Calculated properties

r2SCAN predicts that Sr2ZnIrO6 (I4/m) has a distance to the next valence band of its spin of 0.33 eV.